First-principles data

According to r2SCAN meta-GGA, Ag2Ga (P-62m) has a shear modulus of 29 GPa and a Young's modulus of 80 GPa.
According to TASK, LiScO₂ (I4₁/amd, #141) has a calculated excess of the least direct gap over the band gap in TASK of 0.00 eV.
According to r2SCAN meta-GGA, CaGeN (P4/nmm) has a volume of 16 Å³/atom.
According to optB86b-vdW, hexagonal Rb₃Bi has a density of 3.86 g/cm³, an energy above competing phases of -79 meV/atom and a states at Fermi level of 0.05 per eV per atom. Measurements on Rb3Bi (cubic, Fm-3m) find a density of 4.27 g/cm³ (X-ray density).
According to r2SCAN+rVV10, the (100) face of RhAu₈ (I4/mmm, #139) has a surface energy of 1.5 J/m2.
At the r2SCAN meta-GGA level, the (001) face of Sc₄Te₂Se₃ (C2/m, #12) shows a surface energy of 0.3 J/m2.
At the r2SCAN+rVV10 level, the (110) face of Na₂SrI₄ (Cmmm, #65) shows an ionization energy of 5.7 eV.
According to the Bethe-Salpeter equation (on r2SCAN's bands, from HSE06's gap), TiV₂O₇ (Pa3̄, #205) (gap: HSE06) has a photon energy of the first bright exciton (counted from HSE06's gap) of 3.13 eV.